When GaAs in F-43m (under a constant hydrostatic tension of 2 GPa, in tension along [111], other stresses relaxed, stress and strain counted from the hydrostatic state) is calculated with DFT (r2SCAN), the ε_trans along [11̄0] at ε_axial = +13.8% is -1.0 %, the ε_trans along [11̄0] at ε_axial = +15% is -1.0 % and the ε_trans along [11̄0] at ε_axial = +17.5% is -0.9 %.
When rhombohedral TaLiO₃ in R3c (LiNbO₃-type crystal, [0001] compressive loading, cell otherwise free to relax) is calculated with DFT (r2SCAN) (remark: past the first instability in r2SCAN), the ε_trans (⊥ load, ⊥ [21̄1̄0]) at ε_axial = −26% is 6.1 %, the ε_trans (⊥ load, ⊥ [21̄1̄0]) at ε_axial = −28% is 5.8 %, the ε_trans (⊥ load, ⊥ [21̄1̄0]) at ε_axial = −28.5% is 5.7 %, the ε_trans (⊥ load, ⊥ [21̄1̄0]) at ε_axial = −29% is 5.7 %, the ε_trans (⊥ load, ⊥ [21̄1̄0]) at ε_axial = −29.5% is 5.6 % and the ε_trans (⊥ load, ⊥ [21̄1̄0]) at ε_axial = −30% is 5.6 %.
When monoclinic Ga₂O₃ in C2/m (isostructural with β-Ga2O3, a > c > b, 104° between a and c, [001] tensile strain under uniaxial stress conditions) is calculated with DFT (r2SCAN), the transverse strain perpendicular to the loading direction and to [010] at 1% tensile strain is -0.7 %, the transverse strain perpendicular to the loading direction and to [010] at 2.5% tensile strain is -1.6 %, the transverse strain perpendicular to the loading direction and to [010] at 5% tensile strain is -3.5 %, the transverse strain perpendicular to the loading direction and to [010] at 6.2% tensile strain is -4.5 %, the transverse strain perpendicular to the loading direction and to [010] at 7.5% tensile strain is -5.8 % and the transverse strain perpendicular to the loading direction and to [010] at 7.8% tensile strain is -6.3 %.
When an ordered alloy with Y on 1 of 8 Al sites in AlN in P63mc (wurtzite structure, neutral Al7YN8 cell of symmetry P3m1, in tension along [0001], other stresses relaxed) is calculated with DFT (r2SCAN), the ε_trans along [21̄1̄0] at ε_axial = +13.8% is -2.1 % and the ε_trans along [21̄1̄0] at ε_axial = +15% is -2.1 %.
We ran DFT (r2SCAN) on cubic Si in Fd3̄m (uniaxial tension along [100] superimposed on a constant hydrostatic tensile stress of 2 GPa, other stress components relaxed, stress and strain relative to the hydrostatic state) and found that its ε_trans along [010] at ε_axial = +30% is -3.9 % and its ε_trans along [010] at ε_axial = +32.5% is -5.1 %.
When MoSi2 in I4/mmm (C11b structure, under a constant hydrostatic tension of 2 GPa, in tension along [001], other stresses relaxed, stress and strain counted from the hydrostatic state) is calculated with DFT (r2SCAN) (remark: past the first instability in r2SCAN), the ε_trans along [100] at ε_axial = +10% is -1.5 %, the ε_trans along [100] at ε_axial = +12.5% is -1.8 %, the ε_trans along [100] at ε_axial = +15% is -2.1 %, the ε_trans along [100] at ε_axial = +17.5% is -2.4 %, the ε_trans along [100] at ε_axial = +20% is -2.6 % and the ε_trans along [100] at ε_axial = +22.5% is -2.7 %.
When cubic Ta in Im3̄m (uniaxial tension along [111] superimposed on a constant hydrostatic tensile stress of 2 GPa, other stress components relaxed, stress and strain relative to the hydrostatic state) is calculated with DFT (r2SCAN), the ε_trans along [11̄0] at ε_axial = +1% is -0.3 %, the ε_trans along [11̄0] at ε_axial = +2.5% is -0.8 %, the ε_trans along [11̄0] at ε_axial = +5% is -1.6 %, the ε_trans along [11̄0] at ε_axial = +7.5% is -2.4 % and the ε_trans along [11̄0] at ε_axial = +8.8% is -2.9 %.
We ran DFT (r2SCAN) on cubic AlNi in Pm3̄m ([100] tensile test at a constant confining pressure of 4 GPa, other stresses relaxed, stress and strain measured from the hydrostatically compressed state) and found that its ε_trans along [010] at ε_axial = +15% is -5.6 %, its ε_trans along [010] at ε_axial = +17.5% is -6.4 %, its ε_trans along [010] at ε_axial = +20% is -7.2 %, its ε_trans along [010] at ε_axial = +22.5% is -8.0 %, its ε_trans along [010] at ε_axial = +25% is -8.6 % and its ε_trans along [010] at ε_axial = +27.5% is -9.2 %.
We ran DFT (r2SCAN) on cubic AlRu in Pm3̄m (compressed along the [100] axis, cell otherwise free to relax) (remark: the structure may change to another form before the highest stress; past the first instability in r2SCAN) and found that its [010] lateral strain at a longitudinal compressive strain of 19.5% is 9.2 %, its [010] lateral strain at a longitudinal compressive strain of 20% is 9.8 %, its [010] lateral strain at a longitudinal compressive strain of 22% is 11.9 %, its [010] lateral strain at a longitudinal compressive strain of 24% is 13.9 %, its [010] lateral strain at a longitudinal compressive strain of 26% is 15.7 % and its [010] lateral strain at a longitudinal compressive strain of 28% is 17.2 %.
When In in I4/mmm (body-centred tetragonal structure, in tension along [110], other stresses relaxed) is calculated with DFT (r2SCAN) (remark: in r2SCAN the structure is unstable, or nearly so, even before it's strained), the ε_trans along [001] at ε_axial = +1% is -0.8 %, the ε_trans along [001] at ε_axial = +1.75% is -1.5 %, the ε_trans along [001] at ε_axial = +2.1% is -1.9 % and the ε_trans along [001] at ε_axial = +2.5% is -2.4 %.
We ran DFT (r2SCAN) on cubic InP in F4̄3m (uniaxial tension along [111] superimposed on a constant hydrostatic tensile stress of 2 GPa, other stress components relaxed, stress and strain relative to the hydrostatic state) and found that its transverse strain perpendicular to the loading direction and to [11̄0] at 1% tensile strain is -0.2 %, its transverse strain perpendicular to the loading direction and to [11̄0] at 2.5% tensile strain is -0.5 %, its transverse strain perpendicular to the loading direction and to [11̄0] at 5% tensile strain is -0.8 %, its transverse strain perpendicular to the loading direction and to [11̄0] at 7.5% tensile strain is -1.1 %, its transverse strain perpendicular to the loading direction and to [11̄0] at 10% tensile strain is -1.4 % and its transverse strain perpendicular to the loading direction and to [11̄0] at 12.5% tensile strain is -1.5 %.
When hexagonal Co in P6₃/mmc (compressed along the [0001] axis, cell otherwise free to relax) is calculated with DFT (PBEsol), the ε_trans (⊥ load, ⊥ [21̄1̄0]) at ε_axial = −0.8% is 0.2 %, the ε_trans (⊥ load, ⊥ [21̄1̄0]) at ε_axial = −2% is 0.5 %, the ε_trans (⊥ load, ⊥ [21̄1̄0]) at ε_axial = −4% is 1.0 %, the ε_trans (⊥ load, ⊥ [21̄1̄0]) at ε_axial = −6% is 1.6 %, the ε_trans (⊥ load, ⊥ [21̄1̄0]) at ε_axial = −8% is 2.4 % and the ε_trans (⊥ load, ⊥ [21̄1̄0]) at ε_axial = −10% is 3.3 %.
When cubic Rh in Fm3̄m ([100] tensile test at a constant confining pressure of 8 GPa, other stresses relaxed, stress and strain measured from the hydrostatically compressed state) is calculated with DFT (r2SCAN) (remark: run without spin, though a magnetic state lies lower at the highest stress), the ε_trans along [010] at ε_axial = +1% is -0.3 %, the ε_trans along [010] at ε_axial = +2.5% is -0.7 %, the ε_trans along [010] at ε_axial = +5% is -1.4 %, the ε_trans along [010] at ε_axial = +7.5% is -2.0 % and the ε_trans along [010] at ε_axial = +10% is -2.6 %.
When Ir in Fm-3m (in tension along [100], other stresses relaxed) is calculated with DFT (r2SCAN) (remark: past the first instability in r2SCAN), the ε_trans along [010] at ε_axial = +12.5% is -2.8 %, the ε_trans along [010] at ε_axial = +15% is -3.3 %, the ε_trans along [010] at ε_axial = +17.5% is -3.8 %, the ε_trans along [010] at ε_axial = +20% is -4.3 %, the ε_trans along [010] at ε_axial = +22.5% is -4.7 % and the ε_trans along [010] at ε_axial = +25% is -5.1 %.
When WSi2 in I4/mmm (C11b structure, in tension along [110], other stresses relaxed) is calculated with DFT (r2SCAN), the ε_trans along [001] at ε_axial = +1% is -0.1 %, the ε_trans along [001] at ε_axial = +2.5% is -0.3 %, the ε_trans along [001] at ε_axial = +5% is -0.6 %, the ε_trans along [001] at ε_axial = +7.5% is -0.8 % and the ε_trans along [001] at ε_axial = +10% is -1.0 %.
We ran DFT (r2SCAN) on an ordered substitutional alloy with Sc occupying 1/2 of the Ga sites in GaN in P6₃mc (hexagonal wurtzite, P3m1-symmetric GaScN₂ cell with no net charge, containing pure Sc (0001) atomic layers, stretched along [0001], free of lateral and shear stress) and found that its transverse strain perpendicular to the loading direction and to [21̄1̄0] at 1% tensile strain is -0.3 %, its transverse strain perpendicular to the loading direction and to [21̄1̄0] at 2.5% tensile strain is -0.7 %, its transverse strain perpendicular to the loading direction and to [21̄1̄0] at 5% tensile strain is -1.4 %, its transverse strain perpendicular to the loading direction and to [21̄1̄0] at 7.5% tensile strain is -2.0 %, its transverse strain perpendicular to the loading direction and to [21̄1̄0] at 10% tensile strain is -2.4 % and its transverse strain perpendicular to the loading direction and to [21̄1̄0] at 12.5% tensile strain is -2.8 %.
When Nb in Im-3m (in tension along [110], other stresses relaxed) is calculated with DFT (r2SCAN) (remark: the structure may change to another form before the highest stress), the ε_trans along [001] at ε_axial = +3.1% is 0.3 %, the ε_trans along [001] at ε_axial = +3.8% is 0.3 %, the ε_trans along [001] at ε_axial = +5% is 0.1 %, the ε_trans along [001] at ε_axial = +7.5% is -0.7 %, the ε_trans along [001] at ε_axial = +10% is -1.4 % and the ε_trans along [001] at ε_axial = +12.5% is -1.9 %.
When an ordered alloy with Sn on 1 of 2 Ge sites in Ge in Fd-3m (neutral GeSn cell of symmetry F-43m, in tension along [111], other stresses relaxed) is calculated with DFT (r2SCAN), the transverse strain perpendicular to the loading direction and to [11̄0] at 1% tensile strain is -0.2 %, the transverse strain perpendicular to the loading direction and to [11̄0] at 2.5% tensile strain is -0.4 %, the transverse strain perpendicular to the loading direction and to [11̄0] at 5% tensile strain is -0.7 %, the transverse strain perpendicular to the loading direction and to [11̄0] at 7.5% tensile strain is -1.0 %, the transverse strain perpendicular to the loading direction and to [11̄0] at 10% tensile strain is -1.3 % and the transverse strain perpendicular to the loading direction and to [11̄0] at 12.5% tensile strain is -1.5 %.
We ran DFT (r2SCAN) on cubic Cu in Fm3̄m (compressed along the [111] axis, cell otherwise free to relax) and found that its ε_trans (⊥ load, ⊥ [11̄0]) at ε_axial = −0.8% is 0.2 %, its ε_trans (⊥ load, ⊥ [11̄0]) at ε_axial = −2% is 0.6 %, its ε_trans (⊥ load, ⊥ [11̄0]) at ε_axial = −4% is 1.2 %, its ε_trans (⊥ load, ⊥ [11̄0]) at ε_axial = −6% is 2.0 %, its ε_trans (⊥ load, ⊥ [11̄0]) at ε_axial = −8% is 3.0 % and its ε_trans (⊥ load, ⊥ [11̄0]) at ε_axial = −10% is 4.2 %.
When Ru in P63/mmc (under a constant hydrostatic pressure of 8 GPa, in tension along [0001], other stresses relaxed, stress and strain counted from the hydrostatic state) is calculated with DFT (r2SCAN) (remark: past the first instability in r2SCAN), the ε_trans along [21̄1̄0] at ε_axial = +10% is -1.8 %, the ε_trans along [21̄1̄0] at ε_axial = +12.5% is -2.1 %, the ε_trans along [21̄1̄0] at ε_axial = +15% is -2.5 %, the ε_trans along [21̄1̄0] at ε_axial = +17.5% is -2.9 %, the ε_trans along [21̄1̄0] at ε_axial = +20% is -3.3 % and the ε_trans along [21̄1̄0] at ε_axial = +22.5% is -3.8 %.
When TiN in Fm-3m (in tension along [111], other stresses relaxed) is calculated with DFT (r2SCAN), the transverse strain perpendicular to the loading direction and to [11̄0] at 15% tensile strain is -2.7 %.
When CoSi2 in Fm-3m (fluorite-type structure, in compression along [110], other stresses relaxed) is calculated with DFT (r2SCAN), the ε_trans (⊥ load, ⊥ [001]) at ε_axial = −0.8% is 0.0 %, the ε_trans (⊥ load, ⊥ [001]) at ε_axial = −2% is 0.2 % and the ε_trans (⊥ load, ⊥ [001]) at ε_axial = −4% is 0.5 %.
We ran DFT (r2SCAN) on orthorhombic TiSi₂ in Fddd (C54 cell with b < a < c, [110] tension with full relaxation of lateral and shear stresses) and found that its transverse strain perpendicular to the loading direction and to [001] at 1% tensile strain is -0.1 %, its transverse strain perpendicular to the loading direction and to [001] at 2.5% tensile strain is -0.3 %, its transverse strain perpendicular to the loading direction and to [001] at 5% tensile strain is -0.5 %, its transverse strain perpendicular to the loading direction and to [001] at 7.5% tensile strain is -0.7 %, its transverse strain perpendicular to the loading direction and to [001] at 10% tensile strain is -0.8 % and its transverse strain perpendicular to the loading direction and to [001] at 12.5% tensile strain is -0.9 %.
When cubic ScAl₃ in Pm3̄m (L12, pulled along [110], free to relax laterally and in shear) is calculated with DFT (r2SCAN), the transverse strain perpendicular to the loading direction and to [001] at 1% tensile strain is -0.1 %, the transverse strain perpendicular to the loading direction and to [001] at 2.5% tensile strain is -0.4 %, the transverse strain perpendicular to the loading direction and to [001] at 5% tensile strain is -0.8 %, the transverse strain perpendicular to the loading direction and to [001] at 7.5% tensile strain is -1.2 %, the transverse strain perpendicular to the loading direction and to [001] at 10% tensile strain is -1.5 % and the transverse strain perpendicular to the loading direction and to [001] at 12.5% tensile strain is -1.7 %.